Simulation summary

A-type Pr2O3 (P-3m1), on the r2SCAN structure / PBEsol-1/2 (remark: 4f levels left out) / calculated energy band gap 6.16 eV [experiment: band gap = 3.8 eV (hexagonal)]
rutile cobalt difluoride / r²SCANh / calculated energy band gap 3.72 eV